formula  space group  system  functional  E$_{form}$ [eV]
Hf$_{8}$C$_{5}$  R$\bar{3}$m, rhombohedral  neutral Hf-site vacancy (VHf) (4-fold site), C-rich limit, 26-atom supercell  PBEsol  5.16